First-principles data

| crystal | space group | system | method | remark | result |
|---|---|---|---|---|---|
| 3C-SiC | F-43m | Cu on Si's site, 3C polytype, charge +1, spin 1, about C3v symmetry, nucleus: C with 3 Si at 1.89 Å and 1 Cu at 2.03 Å, 2.03 Å from the atom with the most spin | r²SCAN on HSE06 geometries | - | Voronoi spin population of the atom 0.045 electrons |
| Ge(111) with a monolayer of H (one on each outermost Ge atom) | - | etch step (*Ge)GeHF2 + H2O(g) → *GeH + GeHF2(OH)(g) (H2O breaking the last Ge-Ge back bond), computational cell spanning 1.25 nm² in the surface plane | transition-state theory on r²SCAN+rVV10 | this method missed its lab check on barriers | log10 of the forward rate per vacant site (s⁻¹) from the gas at a reactant partial pressure of 1 Torr and 25 °C -20.9; log10 of the forward rate per vacant site (s⁻¹) from the gas at a reactant partial pressure of 1 Torr and 250 °C -10.7; log10 of the forward rate per vacant site (s⁻¹) from the gas at a reactant partial pressure of 1 Torr and 600 °C -5.1; log₁₀ of the surface reaction rate constant k (s⁻¹) from the adsorbed state at 25 °C -16.5; log₁₀ of the surface reaction rate constant k (s⁻¹) from the adsorbed state at 250 °C -4.4; log₁₀ of the surface reaction rate constant k (s⁻¹) from the adsorbed state at 600 °C 2.1 |
| amorphous oxide of Ga and Zn in the atomic ratio 1:1 | - | O atom (bonded to 1 Ga and 2 Zn; 3.33 Å from the defect) at an O vacancy holding two H (charge 0; as two H on metals; the missing O was bonded to 2 Ga and 1 Zn; nearest metals Ga at 1.8 Å, Ga at 1.9 Å, Zn at 2.4 Å, Zn at 2.6 Å and Ga at 3.4 Å) | r2SCAN | not checked against measurements; a learned potential made the glass; includes a lasting rearrangement of the glass; with the core hole its sign may differ | initial-state O 1s core-level shift (CLS) from the mean O binding energy in the defect-free film 0.10 eV; initial-state contribution to the O 1s binding energy shift, referenced to the same atom with no defect present 0.11 eV |
| HfSiO4 | I41/amd | La on Hf's site next to interstitial H, charge +1, spin 1/2, about C1 symmetry, nucleus: Si with 4 O at 1.60 to 1.65 Å, 1.65 Å from the atom with the most spin | HSE06 | the defect's images may have set the spin's place | Voronoi spin population of the atom -0.007 electrons; s-projected spin magnetization within the atom's PAW sphere -0.003 electrons; integrated p spin density inside the atomic PAW sphere -0.007 electrons; integrated d spin density inside the atomic PAW sphere 0.001 electrons |
| polar orthorhombic (Pca21) ZrO₂ with Nd on 6.25% of the cation sites and compensating vacancies on 1.56% of the O sites | - | (001) epitaxial film, biaxial strain of -2%, alloy modelled by one Zr₃₀Nd₂O₆₃ SQS, spatially uniform switching by oxygen transit through the metal planes, via Pbcm | PBEsol | not checked against measurements | energy barrier to polarisation reversal, ΔEb 119.2 meV per formula unit; energy difference between the reversed and initial states at fixed dopant positions 3.3 meV per formula unit; half the switched polarization along c 65.1 μC/cm² |
| reaction Al(CH3)(Cp)* → Al(CH3)* + (Cp)* on Al-terminated D023-ZrAl3(110) | - | - | RPBE//rev-vdW-DF2 | no saddle, as the path falls straight to the products; the top lies below the separated reactants or products | energy barrier of the proposed pathway from the adsorbed reactant -0.07 eV |
| amorphous indium gallium zinc oxide with an atomic ratio of In:Ga:Zn = 2:1:2 | - | In atom (bonded to 4 O; 3.57 Å from the defect) at an O vacancy holding one H (charge +1; as H on metal; the missing O was bonded to 1 In, 1 Ga and 1 Zn; nearest metals Ga at 1.9 Å, Zn at 2.2 Å, Zn at 2.7 Å, In at 3.0 Å and Ga at 3.7 Å) | r2SCAN | such values missed their lab check, which had only other elements; a learned potential made the glass | ¹¹⁵In NQCC (C_Q) -201 MHz; asymmetry ηQ of the quadrupole coupling tensor 0.89 |
| B₄C | Cm, no. 8 | Ptᵢ center | HSE06 | - | closest platinum–boron distance, charge state +2 1.97 Å; closest platinum–boron distance, charge state +1 1.96 Å; closest platinum–boron distance, charge state 0 2.01 Å; closest platinum–boron distance, charge state -2 1.99 Å |
| rhombohedral BaTiO3 | R3m | Si on O's site, with the pure elements as reservoirs | r²SCAN with HSE06 band edges | an unsure finite-size correction; not checked against measurements | formation energy for EF in the middle of the band gap 2.89 eV; most stable charge state with the Fermi level at midgap 6 e |
| InGaZnO₄ in the amorphous state | - | reaction In-O + H2 → In-H + H-O of one molecule with one In-O bond, via the lowest-energy TS located among the bonds studied | r²SCAN+rVV10 | barely checked against measurements; a learned potential made the glass; probably about 0.2 eV too low, to judge by coupled cluster on molecules; the search is unsure in glasses with a metal; reducing the cations instead may be far more favourable | ETS − E(lowest state of the molecule beside the bond) 0.20 eV |
| the reaction Ru(CH3CH)Cp(CO)2* → RuCp(CO)2* + CH3CH* on Ru(10-11) | - | - | harmonic transition-state theory on optB88-vdW//rev-vdW-DF2 | the same calculation in rev-vdW-DF2 missed its lab check on barriers; a lower path, on which other bonds change too, may exist | log10 of the site-normalized backward rate constant in s⁻¹ at unit coverages, 300 °C 7.6 |
| the reaction Ti(CH3CH(CH3)O)4(g) + 2 SiH4(g) → TiSi2(s) + 3 CH3C(CH3)O(g) + C2H2(g) + CO(g) + 8 H2(g) | - | - | r²SCAN+rVV10//rev-vdW-DF2 | this method missed its lab check, putting depositions too far uphill | reaction energy (electronic) 10.56 eV; Gibbs reaction energy at 200 °C, all gases at 1 bar each 2.67 eV; Gibbs reaction energy at 300 °C, all gases at 1 bar each 1.31 eV; Gibbs reaction energy at 400 °C, all gases at 1 bar each -0.07 eV |
| the reaction BHCl2* → BHCl* + Cl* on Rh(100) | - | - | optB88-vdW//rev-vdW-DF2 | the same calculation in rev-vdW-DF2 missed its lab check; further bonds break past the saddle | forward activation barrier from the adsorbed reactant 0.00 eV; apparent activation barrier, referenced to the gas-phase reactant -1.86 eV |
| α-cristobalite SiO₂(101) with a single-silanol density of 4.9 nm⁻² | - | band of the Si-O stretch of OH bonded to Si (mixed with the motion of the slab's own bonds; bend of OH bonded to Si; the lower in wavenumber of 2 such; one mode per cell) at the reacting site after the step O-HfI3* + H2S → O-HfI2(SH)* + HI (earlier: HfI4 binds at O-H and loses I as HI), cell covering 1.6 square nanometres | rev-vdW-DF2 | not checked against measurements; the product may have lower forms | infrared intensity per cell for polarization perpendicular to the surface 47 km/mol |
| S diffusion along the coincidence interface of Cu(111) with Ta-terminated WC-type TaN(0001) | - | 4:3 coincidence cell, rotation angle 30°, TaN strained by -0.6% and -0.6% | PBEsol | the same calculation in r2SCAN missed its lab check; an idealized interface | energy of S in the substitutional position above its ground-state configuration there 0.00 eV; energy difference between the substitutional S–vacancy pair on Cu sites and the most stable state of S there 0.10 eV |
| W on Ru's site in amorphous Ru50Ti50 | - | mean over sites | r2SCAN | a learned potential made the glass | W Bader charge -0.53 e; Bader region volume of the W atom 19.8 Å^3; on-site magnetic moment of W 0 μ_B; shortest W–X distance (X = any atom) 2.52 Å |
| wurtzite GaN with Be on 16.7% of the cation sites and Zr on 16.7% of the cation sites | - | stress-free, one quasi-random Ga32Be8Zr8N48 cell, uniform polarization reversal through the layered hexagonal structure | r²SCAN+rVV10 | - | mean anion displacement relative to the cations 1.181 Å; average effective charge carried by an anion during switching -2.95 e |
| HfO₂/Ge(001) interface | - | Ge dangling bond (backed by two Ge and one O) with added F (charge 0; 0.2 Å into the amorphous HfO2 from the interface; nearest its centre are F at 0.9 Å, Ge at 0.9 Å and O at 2.1 Å) in a stack | PBEsol on HSE06 geometries | atoms' shifts narrowly missed their lab check; one small model of the interface | defect-induced Hf 4f core-level binding-energy shift without final-state effects, for an individual atom 4.3 Å from the defect centre -0.12 eV; defect-induced O 1s core-level binding-energy shift without final-state effects, for an individual atom 4.4 Å from the defect centre -0.03 eV; defect-induced initial-state Ge 2p binding-energy shift averaged over 2 atoms 4.5 Å from the defect center 0.04 eV; defect-induced Hf 4f core-level binding-energy shift without final-state effects, for an individual atom 4.5 Å from the defect centre 0.00 eV |
| hydroxylated wurtzite ZnO(0001), with 5.6 bridging OH per nm² | - | surface O atom (bonded to 2 Zn, and to Sn of the adsorbate; 0.2 Å above the adsorbate-free surface's top heavy atom) beside the adsorbed product of the step O-H* + Sn(OMe)4 → O-Sn(OMe)3* + MeOH, coverage 0.92 per nm² | HSE06 ΔSCF on r²SCAN+rVV10 geometries | its lab check passed, but had no case like this; the slab has an unscreened polarization field; the slab's own field lowers the top's lines by roughly 0.2 eV against the substrate's; the product may have lower forms | O 1s core-level binding energy (CLBE, from the surface's pre-adsorption vacuum level, aligned to one measured peak) 532.69 eV; O 1s binding energy shift relative to the substrate peak -0.43 eV |
| bixbyite Y₂O₃ | - | (F_{O}–F_{O}) defect complex, defect charge of 0 | r2SCAN | - | q_Bader(O) for one atom 5.5 Å from the defect center -1.46 e |
| adsorbate-free W (110) facet | - | B atom (in B2H5; bonded to 4 H and B) of the adsorbed product of the step B2H6 → H* + B2H5* (B2H6 dissociates at its B-H bond), at a coverage of 0.88/nm² | r²SCAN+rVV10 | the product may have lower forms | length of the shortest boron–hydrogen bond 1.19 Å; d_max(B–H) 1.33 Å; r(B-B) 1.80 Å; height along the surface normal, measured from the adsorbate-free slab's topmost heavy atom 3.4 Å |
| amorphous oxide of Ga and Zn in the atomic ratio 5:1 | - | Ga atom (bonded to 4 O; 2.72 Å from the defect) at interstitial H (charge -1; as a hydroxyl; nearest metals Ga at 2.5 Å, Zn at 2.5 Å, Ga at 2.6 Å, Ga at 2.7 Å and Ga at 2.9 Å) | r2SCAN | such values missed their lab check; a learned potential made the glass; metals trap two of the electrons | ⁷¹Ga quadrupolar coupling constant C_Q -17.0 MHz; asymmetry ηQ of the quadrupole coupling tensor 0.84 |
| single Ni adatom on the Au(111) surface | - | - | r²SCAN+rVV10 | - | minimum adatom–Au distance in the ground-state adsorption geometry 2.47 Å; vertical distance above the outermost atom of the clean surface, at the minimum-energy site 1.74 Å; Bader partial charge at the energetically preferred site 0.40 e; absolute value of the Hirshfeld-projected spin moment on the adatom, most stable site 1.11 μ_B; hcp-hollow energy minus fcc-hollow energy 0.041 eV |
| HfZrO₄ | Pc, no. 7 | (La_{Hf}–V_{O}) defect complex, polar orthorhombic, layer-by-layer Hf/Zr ordering on (001), defect charge +1, O site (nearest neighbors: 2 Hf at 2.04–2.13 Å, 1 Zr at 2.17 Å) | r2SCAN | such values missed their lab check | initial-state ΔEB(O 1s), defective minus perfect crystal, for a single atom 3.0 Å from the defect centre (lower signed value of 2 site types there) -0.22 eV; initial-state ΔEB(O 1s) w.r.t. perfect crystal (one atom at r = 3.0 Å from defect center, higher-valued of 2 site types at this r) 0.26 eV; O 1s binding energy shift relative to defect-free bulk in the initial-state approximation (single atom 3.1 Å from the defect centre) 0.62 eV; initial-state ΔEB(O 1s), defective minus perfect crystal, for a single atom 3.3 Å from the defect centre (lower signed value of 2 site types there) -0.01 eV; initial-state ΔEB(O 1s) w.r.t. perfect crystal (one atom at r = 3.3 Å from defect center, higher-valued of 2 site types at this r) 0.27 eV; O 1s binding energy shift relative to defect-free bulk in the initial-state approximation (single atom 3.4 Å from the defect centre) 0.14 eV |
| volume diffusion of bismuth in copper | - | - | PBEsol | the same calculation in r2SCAN missed its lab check | diffusion barrier of the Bi_CuV_Cu pair 0.92 eV |
| (3NH₂ + NH₃)/AlN(0001) with one adsorbate on each top-layer Al | - | surface Al atom (bonded to 3 N, and to O of the adsorbate; 1.9 Å below the adsorbate-free surface's top heavy atom) beside reacted CO2 (turned into CH2NO2 (with NH2 from the slab, on Al)), at a coverage of 1.00/nm² | HSE06 ΔSCF on r²SCAN+rVV10 geometries | its lab check passed, but had no case like this; the slab has an unscreened polarization field; the slab's own field lowers the top's lines by roughly 0.55 eV against the substrate's; other products may be lower | Al 2p3/2 binding energy shift relative to the substrate peak 0.21 eV |
| MgSiO₃ in the amorphous state | - | reaction Mg-O + H2 → Mg-H + H-O of one molecule with one Mg-O bond, one representative bond of length 2.21 Å between the attacked Mg (bound to 5 O) and the departing O (bound to 2 Si and 1 Mg, at 90° and 120° to the bond) | transition-state theory on r²SCAN+rVV10 | not checked against measurements; a learned potential made the glass; other bonds change too; the highest of 2 saddles; no tunnelling or back reaction | log₁₀ A (pre-exponential factor A in s⁻¹, with zero-point correction, 25 °C) 10.5; log₁₀ A (pre-exponential factor A in s⁻¹, with zero-point correction, 400 °C) 10.9; log₁₀ A (pre-exponential factor A in s⁻¹, with zero-point correction, 900 °C) 11.0 |
| the reaction Hf(N(CH3)2)2CpN* → Hf(N(CH3)2)2(Cp)* + N* on Hf/N-terminated HfN(100) | - | - | harmonic transition-state theory on r²SCAN+rVV10//rev-vdW-DF2 | the same calculation in rev-vdW-DF2 missed its lab check on barriers; only an estimate, as no saddle converged | log10 of the rate constant of the forward reaction in s⁻¹ at 200 °C -12.8; log10 of the rate constant of the forward reaction in s⁻¹ at 300 °C -8.3; log10 of the rate constant of the forward reaction in s⁻¹ at 400 °C -5.2 |
| Hf–O bond-breaking step in the wet etching of HfO₂ (modeled by the Hf(OH)₃-OHf(OH)₃ cluster) by aqueous HO₂⁻ with retention of the etchant's O–O bond | - | 1 M etchant, 3 more waters treated explicitly, bond from the metal to the incoming group forms first | PBE0-D3(BJ)/SMD//B3LYP-D4 | this method missed its lab check; in ωB97M-V/SMD it lies below a neighboring minimum, so is no barrier from that side; includes the metal's uptake of water; the metal may hold too few waters; forms with a further bridge, which can be much lower, were left out | G(TS3, H transfer) − G(isolated reactants) at 25 °C -124.2 kJ/mol |
| Si₂N₂O | - | N recoil, sinoite lattice with c < b < a, 3-fold Si-coordinated site, cell size 200 atoms, temperature 0 K, [0.71 -0.33 1] knock-on, 32° off the vector to a bonded neighbour, Si atom 1.4 Å ahead with a lateral offset of 0.9 Å, one simulation with 29.7 eV transferred to the struck atom | r²SCAN molecular dynamics | - | instantaneous KE of the primary recoil (t = 26.31 fs) 7.74 eV; instantaneous KE of the primary recoil (t = 38.43 fs) 4.80 eV; instantaneous KE of the primary recoil (t = 57.6 fs) 1.27 eV; instantaneous KE of the primary recoil (t = 87.22 fs) 1.43 eV; instantaneous KE of the primary recoil (t = 132.2 fs) 0.21 eV; instantaneous KE of the primary recoil (t = 196.45 fs) 0.22 eV |
| the gas-phase protolysis Ni(NH2)Cl + NH3 → Ni(NH2)2 + HCl | - | - | ωB97X-D3(BJ) | - | length of the first reactant's nickel–chlorine bond undergoing reaction 2.11 Å; MBO(Ni–Cl) for the reacting bond in the first reactant 0.98; first reactant's Hirshfeld charge on nickel 0.42 e; H–N interatomic distance for the bond undergoing reaction in the second reactant 1.01 Å; Mayer bond order of the reacting H-N bond in the second reactant 1.00 |
| Si(111) covered by 1 ML Br (one per top Si atom) | - | etch step F(g) → F (on the site's own Si), with none of the surface's bonds parted (the first reaction of F• near the Si-Si back bond of (*Si)3SiBr), simulation cell with a 1.15 nm² cross-section parallel to the surface | HSE06-D3(BJ)//r²SCAN+rVV10 | this method missed its lab check on barriers; a barrierless path may exist; another bond may react more easily; its electronic state is in doubt; semilocal DFT tends to lower or remove radicals' barriers; the etchant has already bound at the start; the saddle may be that of another motion | forward activation energy, relative to the initial state (IS) 0.24 eV; energy of the transition state relative to the isolated reactants -1.75 eV |